Computed values

PET-OMat-S (machine-learned potential) gives Li2FeO4 (space group Cmcm) (remark: not the ground state) a bulk modulus B0 of 51 GPa.